First-principles data

1. PtNb<sub>2</sub>S<sub>4</sub>Se<sub>2</sub> [C2/m], -1.2% biaxial strain in the (010) plane: r²SCAN+D3(BJ) volume 19.7 A^3/atom